Calculated properties

Q: What does transition-state theory on HSE06-D3(BJ)//r²SCAN+rVV10 give for the reaction N-H* + Ru(EtCp)(dmpd) → N-Ru(dmpd)* + EtCpH (Ru(EtCp)(dmpd) = (2,4-dimethylpentadienyl)(ethylcyclopentadienyl)ruthenium) at a full inhibitor layer of acetylacetone (enol) (bound by Hacac + NH2* → C5H7O2* + NH3; 3.4 per nm²) on a-Si3N4 surface bearing 4.3 NH2 groups and 4.3 NH groups per nm² (supercell area 1.16 nm², p_gas = 10 Pa) (remark: not checked against measurements; from a constrained structure, not a true saddle; its edge-sharing tetrahedra may be unusually reactive; one patch of a glass that a learned potential made; the slab has a lower form; with estimated vibrations)?
A: The log10 of the first-order rate constant for reaction of the adsorbed species, in s⁻¹, at 250 °C is -83.0.

Task: estimate the transition-state theory on rev-vdW-DF2//r²SCAN+rVV10 result for the reaction Hf(NMe2)4 → Hf(NMe2)3* + NMe2* (Hf(NMe2)4 = tetrakis(dimethylamido)hafnium) at a full inhibitor layer of benzaldehyde (bound by benzaldehyde → C7H5O* + ½ H2; 2.5 per nm²), less one molecule per cell, on bare ruthenium(0001) (supercell area 1.57 nm², p_gas = 10 Pa) (remark: not checked against measurements; the inhibitors move aside, over an unknown barrier; with estimated vibrations).
Answer: log10 of the first-order rate constant for reaction of the adsorbed species, in s⁻¹, at 250 °C -1.2